Simulation summary

wz-Al0.67Sc0.33N:Ca,Ti with 8.33% Ca and 8.33% Ti as percentages of all cation sites (stress-free, one quasi-random Al24Sc16Ti4Ca4N48 cell) was studied in r2SCAN+rVV10, where its mean Born effective charge of Ca (perpendicular to c) equals 2.15 e, its mean Born effective charge of Ca (along c) equals 2.24 e, its mean Born effective charge of N (perpendicular to c) equals -2.84 e and its mean Born effective charge of N (along c) equals -3.02 e.